DFT results

With DFT (r2SCAN), we obtain for La dissolved in WC (space group P-6m2, No. 187) (Δμ<sub>i</sub> ≤ 0 and vacancy E<sub>f</sub> ≥ 0 as the only bounds on the rich limits, no limits from other compounds) (remark: this method missed its lab check; may not be converged with the cell's size; this route is in doubt) an activation energy for W-vacancy-mediated diffusion at equilibrium under W-rich conditions, referenced to the most stable site of 9.07 eV and an activation energy for W-vacancy-mediated diffusion at equilibrium under C-rich conditions, referenced to the most stable site of 8.61 eV.
Calculations on a pair made of chlorine at the oxygen position and magnesium at the zirconium position in monoclinic ZrO<sub>2</sub> (charge -2, spin 1/2, on the O site with 3 Zr at a mean 2.09 Å, about C1 symmetry, nucleus: Mg with 5 O at 1.97 to 2.25 Å and 1 Cl at 2.35 Å, part of the defect, 4.63 Å from the atom with the most spin) with hybrid DFT (HSE06) (remark: the isotropic part lacks core polarization) yield a ²⁵Mg HFC principal component A<sub>ii</sub> (smallest in magnitude) of -0.02 MHz, an intermediate-magnitude principal value of the ²⁵Mg hyperfine tensor of 0.05 MHz and a ²⁵Mg principal hyperfine coupling constant of largest magnitude of 0.08 MHz.
Calculations on oxygen interstitial defect in a-In-Zn-O, In/Zn = 5/1 (site whose q = 0 optimized structure is a peroxide, cation distances 2.26 and 2.33 Å (both In) for one O, 2.06 Å (Zn), 2.29 Å (In) and 2.36 Å (In) for the other) with DD-PBE0 (remark: a learned potential made the glass; not checked against measurements, and a related check on crystals missed; a single hole may be bound too weakly; one site in one model; includes a lasting rearrangement of the glass; a lower form of another sort isn't counted) yield an effective correlation energy U_eff of -0.90 eV.
Calculations on a pair made of carbon at the aluminum position and carbon at the oxygen position in alpha-Al<sub>2</sub>O<sub>3</sub> (space group R-3c, No. 167) (charge 0, C1 symmetry, atom: one of the defect's two C, with 1 C, 3 Al and 2 O as neighbours) with DFT (r2SCAN) yield an Einstein wavenumber ν̃_E in the stiffest direction with the remaining atoms held fixed of 1091 cm^-1, a single-atom vibrational frequency along the axis of intermediate stiffness with all other atoms frozen of 644 cm^-1 and an Einstein wavenumber along the softest principal axis (all other atoms fixed) of 481 cm^-1.
Calculations on the reaction SiH4* → SiH3* + H* on Ni-terminated δ-Ni2Si(100) (axes b < a < c) precovered with 5.7 CO per nm² (1.05 nm² cell) with optB88-vdW//rev-vdW-DF2 (remark: not checked against measurements; the layer rearranges into a higher form than its reference, and a lower one may exist; it may split as it lands) yield a reaction energy for separately adsorbed reactants and products of 0.06 eV.
Calculations on W in place of Al at the Σ = 9 (221) symmetric tilt grain boundary (tilt axis [1-10]) in CsCl-type NiAl (1 solute atom per 0.74 nm²) with RPBE (remark: not checked against measurements) yield a solute binding energy at the most stable site relative to a substitutional site in bulk NiAl, negative if bound of -0.64 eV.
With rev-vdW-DF2, we obtain for Hf(HN(CH3)2)(N(CH3)2)3N adsorbed on Hf/N-terminated HfN(100) a smallest bond length between Hf of the adsorbate and N of the surface of 2.21 Å, a nearest-neighbour distance from adsorbate Hf to surface Hf of 3.08 Å, a smallest bond length between N of the adsorbate and Hf of the surface of 1.98 Å, a max. Hf-N bond length (adsorbate) of 2.68 Å and a max. C-N bond length (adsorbate) of 1.48 Å.
Calculations on a Ga atom (bonded to 5 O; 3.97 Å from the defect) at an O vacancy holding two H (charge 0; as two H on metals; the missing O was bonded to 2 Ga and 1 Zn; nearest metals Zn at 1.7 Å, Ga at 1.9 Å, Ga at 2.1 Å, Ga at 3.1 Å and Zn at 3.3 Å) in amorphous oxide with a metal composition of In:Ga:Zn = 1:2:1 with LAK on r²SCAN geometries (remark: such values missed their lab check; a learned potential made the glass; the sign means little, as η is near 1) yield a ⁷¹Ga NMR quadrupolar coupling parameter C_Q of -15.7 MHz.
With r²SCAN+rVV10, we obtain for the band of the rock of CH3 bonded to Si (mixed with the wag of SiH2 bonded to C and Si; 2 modes per cell) at the reacting site after the step SiH3CH3(g) → SiH2CH3* + H* (at the two atoms of one dimer (bare Si and bare Si)) on clean Si<sub>0.5</sub>Ge<sub>0.5</sub>(001)(2×1) (computational cell 2.5 nm² in area) (remark: the product may have lower forms) a harmonic frequency ω of the band's lowest-frequency mode of 870 cm^-1, a harmonic frequency ω of the band's highest-frequency mode of 889 cm^-1, a harmonic infrared absorption frequency for surface-normal polarisation of 870 cm^-1 and a harmonic vibrational wavenumber for polarisation in the surface plane of 875 cm^-1.
With r²SCAN-D4//ωB97X-D3(BJ), we obtain for the gas-phase ion-pair formation e⁻ + Cu(acac)(C2Me2) → Cu(acac)⁻ + MeC≡CMe⁺ + e⁻ (C2Me2: 2-butyne, acac: acetylacetonato) (remark: not checked against measurements) a thermochemical threshold at 0 K of 10.50 eV.
With PBEsol on HSE06 geometries, we obtain for Ca on Ga's site in wurtzite GaN (space group P63mc) (charge 0, spin 1/2, about Cs symmetry, nucleus: Ca with 4 N at 2.20 to 2.26 Å, part of the defect, 2.26 Å from the atom with the most spin) (remark: the isotropic part lacks core polarization) an isotropic hyperfine coupling constant a<sub>iso</sub> of ⁴³Ca of 4.50 MHz and an anisotropic ⁴³Ca hyperfine constant b (A∥ = a + 2b) of -4.43 MHz.
With r²SCAN-D4//ωB97X-D3(BJ), we obtain for the product complex of the gas-phase abstraction Ru(PhEt)(chd) + F → Ru(cyclo[CH2CHCHCHCHCH])(PhEt) + HF (doublet; PhEt: ethylbenzene, chd: 1,3-cyclohexadiene) (remark: not checked against measurements) a relative enthalpy ΔH at 298 K (isolated reactants taken as zero) of -244.1 kJ/mol.
Calculations on BaZrO<sub>3</sub> (space group Pm-3m, No. 221) (cubic perovskite, ideal tensile test along [111], cell free to relax under zero stress in the other components) with DFT (r2SCAN) (remark: past the first instability in r2SCAN) yield a lateral strain ε<sub>lat</sub> normal to the plane containing the load axis and [1-10] at 7.5% longitudinal tensile strain of -1.9 %, a lateral strain ε<sub>lat</sub> normal to the plane containing the load axis and [1-10] at 10% longitudinal tensile strain of -2.4 %, a lateral strain ε<sub>lat</sub> normal to the plane containing the load axis and [1-10] at 12.5% longitudinal tensile strain of -2.9 %, a lateral strain ε<sub>lat</sub> normal to the plane containing the load axis and [1-10] at 15% longitudinal tensile strain of -3.4 %, a lateral strain ε<sub>lat</sub> normal to the plane containing the load axis and [1-10] at 17.5% longitudinal tensile strain of -3.9 % and a lateral strain ε<sub>lat</sub> normal to the plane containing the load axis and [1-10] at 20% longitudinal tensile strain of -4.3 %.
Calculations on a surface Al atom (bonded to 3 N, and to F of the adsorbate; 0.1 Å below the adsorbate-free surface's top heavy atom) beside intact adsorbed hexafluorobutadiene on bare AlN(10-10) (coverage 1.08 per nm²) with HSE06 ΔSCF on r²SCAN+rVV10 geometries (remark: its lab check passed, but had no case like this; at best metastable, as a reacted form is lower) yield a XPS chemical shift of Al 2p3/2 from the substrate component of 0.81 eV.
Calculations on the reaction C2H5* → H* + C2H4(g) (β-hydride elimination; the group's β H atom goes to the In atom that bore the alkyl) at two neighbouring top atoms (In-C2H5 and In-H) on H-terminated InN(0001) apart from the reaction site (θ(H) = 3/4, in-plane cell area 1.30 nm²) with rev-vdW-DF2//r²SCAN+rVV10 (remark: not checked against measurements) yield an E<sub>act</sub> of 1.11 eV, a backward barrier from an intermediate of 1.05 eV and an overall energy barrier including desorption (largest rise from any state to a later one) of 1.39 eV.
With r²SCAN+rVV10, we obtain for bare Rh(100) following chlorine adsorption, 3.5 × 10¹⁴ cm⁻² Cl added (periodic surface cell, 1.15 nm² in area) (remark: from a provisional projection; its electronic state is in doubt) a ⟨ICOHP⟩ of intact Rh–Rh back bonds, before modification, surface Rh sites taking up 1 added Cl of -1.33 eV and a mean ICOHP per intact Rh–Rh back bond in the modified surface, surface Rh carrying 1 added Cl of -1.26 eV.